First-principles data

Q: What does DFT (r2SCAN) give for Sm₃Ge₂Si₂ (Immm)?
A: The bulk resistivity times mean free path, ρ_0λ is 28.8 10⁻¹⁶ Ω m², the ρ_0λ along the optimal transport axis is 17.4 10⁻¹⁶ Ω m², the ρ_0λ along the worst transport axis is 49.4 10⁻¹⁶ Ω m² and the transport spin polarization (negative if minority spins dominate) is 0.00 %.

Q: What does DFT (r2SCAN) give for GeSb₃Se₆ (R3)?
A: The bulk resistivity times mean free path, ρ_0λ is 61.8 10⁻¹⁶ Ω m², the ρ_0λ along the optimal transport axis is 51.2 10⁻¹⁶ Ω m², the ρ_0λ along the worst transport axis is 105.7 10⁻¹⁶ Ω m² and the transport spin polarization (negative if minority spins dominate) is 0.00 %.

Q: What does DFT (r2SCAN) give for VCoSb (F-43m)?
A: The bulk resistivity times mean free path, ρ_0λ is 22.5 10⁻¹⁶ Ω m², the ρ_0λ along the optimal transport axis is 22.5 10⁻¹⁶ Ω m², the ρ_0λ along the worst transport axis is 22.5 10⁻¹⁶ Ω m² and the transport spin polarization (negative if minority spins dominate) is 100 %.

Task: estimate the r2SCAN+rVV10 result for TiAsTe (Immm).
Answer: bulk resistivity times mean free path, ρ_0λ 89.3 10⁻¹⁶ Ω m², ρ_0λ along the optimal transport axis 64.5 10⁻¹⁶ Ω m², ρ_0λ along the worst transport axis 141.1 10⁻¹⁶ Ω m² and transport spin polarization (negative if minority spins dominate) 0.00 %

Q: What does DFT (r2SCAN) give for CsCl-type ScIr?
A: The bulk resistivity times mean free path, ρ_0λ is 29.4 10⁻¹⁶ Ω m², the ρ_0λ along the optimal transport axis is 29.4 10⁻¹⁶ Ω m², the ρ_0λ along the worst transport axis is 29.4 10⁻¹⁶ Ω m² and the transport spin polarization (negative if minority spins dominate) is 0.00 %.

Task: estimate the DFT (r2SCAN) result for Zr₅Si₂Bi (I4/mcm).
Answer: bulk resistivity times mean free path, ρ_0λ 22.0 10⁻¹⁶ Ω m², ρ_0λ along the optimal transport axis 17.4 10⁻¹⁶ Ω m², ρ_0λ along the worst transport axis 25.4 10⁻¹⁶ Ω m² and transport spin polarization (negative if minority spins dominate) 0.00 %

Q: What does DFT (r2SCAN) give for Nb3Zn3N (Fd-3m)?
A: The bulk resistivity times mean free path, ρ_0λ is 22.7 10⁻¹⁶ Ω m², the ρ_0λ along the optimal transport axis is 22.7 10⁻¹⁶ Ω m², the ρ_0λ along the worst transport axis is 22.7 10⁻¹⁶ Ω m² and the transport spin polarization (negative if minority spins dominate) is 0.00 %.

Task: estimate the DFT (r2SCAN) result for MgTaN₂ (R-3m).
Answer: bulk resistivity times mean free path, ρ_0λ 11.1 10⁻¹⁶ Ω m², ρ_0λ along the optimal transport axis 8.2 10⁻¹⁶ Ω m², ρ_0λ along the worst transport axis 41.6 10⁻¹⁶ Ω m² and transport spin polarization (negative if minority spins dominate) 0.00 %

Task: estimate the DFT (r2SCAN) result for BaLaCu₁₀ (Pmmm).
Answer: bulk resistivity times mean free path, ρ_0λ 14.7 10⁻¹⁶ Ω m², ρ_0λ along the optimal transport axis 9.8 10⁻¹⁶ Ω m², ρ_0λ along the worst transport axis 20.6 10⁻¹⁶ Ω m² and transport spin polarization (negative if minority spins dominate) 0.00 %

Task: estimate the DFT (r2SCAN) result for Hf₆PtSb₂ (P-62m).
Answer: bulk resistivity times mean free path, ρ_0λ 18.7 10⁻¹⁶ Ω m², ρ_0λ along the optimal transport axis 7.2 10⁻¹⁶ Ω m², ρ_0λ along the worst transport axis 92.9 10⁻¹⁶ Ω m² and transport spin polarization (negative if minority spins dominate) 0.00 %

Task: estimate the DFT (r2SCAN) result for WRh₅ (P-62m).
Answer: bulk resistivity times mean free path, ρ_0λ 7.9 10⁻¹⁶ Ω m², ρ_0λ along the optimal transport axis 5.3 10⁻¹⁶ Ω m², ρ_0λ along the worst transport axis 10.5 10⁻¹⁶ Ω m² and transport spin polarization (negative if minority spins dominate) 0.00 %

Q: What does DFT (r2SCAN) give for AlTi₃N₂ (P6₃/mmc)?
A: The bulk resistivity times mean free path, ρ_0λ is 19.0 10⁻¹⁶ Ω m², the ρ_0λ along the optimal transport axis is 15.9 10⁻¹⁶ Ω m², the ρ_0λ along the worst transport axis is 31.4 10⁻¹⁶ Ω m² and the transport spin polarization (negative if minority spins dominate) is 0.00 %.

Task: estimate the DFT (r2SCAN) result for CaSc3AsSe3 (Pm-3m).
Answer: bulk resistivity times mean free path, ρ_0λ 16.9 10⁻¹⁶ Ω m², ρ_0λ along the optimal transport axis 16.9 10⁻¹⁶ Ω m², ρ_0λ along the worst transport axis 16.9 10⁻¹⁶ Ω m² and transport spin polarization (negative if minority spins dominate) 0.00 %

Q: What does DFT (r2SCAN) give for Nd₆Zn₅ (Immm)?
A: The bulk resistivity times mean free path, ρ_0λ is 18.8 10⁻¹⁶ Ω m², the ρ_0λ along the optimal transport axis is 17.9 10⁻¹⁶ Ω m², the ρ_0λ along the worst transport axis is 20.9 10⁻¹⁶ Ω m² and the transport spin polarization (negative if minority spins dominate) is 0.00 %.

Task: estimate the DFT (r2SCAN) result for PtGe2 (Pnnm).
Answer: bulk resistivity times mean free path, ρ_0λ 17.3 10⁻¹⁶ Ω m², ρ_0λ along the optimal transport axis 14.2 10⁻¹⁶ Ω m², ρ_0λ along the worst transport axis 19.7 10⁻¹⁶ Ω m² and transport spin polarization (negative if minority spins dominate) 0.00 %

Task: estimate the DFT (r2SCAN) result for BaPb (Cmcm).
Answer: bulk resistivity times mean free path, ρ_0λ 61.1 10⁻¹⁶ Ω m², ρ_0λ along the optimal transport axis 39.4 10⁻¹⁶ Ω m², ρ_0λ along the worst transport axis 180.6 10⁻¹⁶ Ω m² and transport spin polarization (negative if minority spins dominate) 0.00 %

Q: What does DFT (r2SCAN) give for LiBa3Os2O9 (P63/mmc)?
A: The bulk resistivity times mean free path, ρ_0λ is 131.9 10⁻¹⁶ Ω m², the ρ_0λ along the optimal transport axis is 82.3 10⁻¹⁶ Ω m², the ρ_0λ along the worst transport axis is 188.9 10⁻¹⁶ Ω m² and the transport spin polarization (negative if minority spins dominate) is 100 %.